NaAgO (F-43m, No. 216), (110) slab, film thickness 5.9 Å | RPBE | CBM depth below vacuum: 3.15 eV
chalcopyrite CuGaSe2, (110) slab, film thickness 5.9 Å | LDA | CBM depth below vacuum: 4.95 eV [experimental value: CuGaSe2 (I-42d): electron affinity = 4 eV]
PbHgSe2 (R3m), sheet, 1 layer | rev-vdW-DF2 (remark: doubtful) | CBM depth below vacuum: 5.59 eV
ZnTe (P63mc, No. 186), (10-10) slab, film thickness 3.7 Å | LDA | CBM depth below vacuum: 3.55 eV [experimental value: ZnTe (cubic, F-43m): electron affinity = 3.5 eV]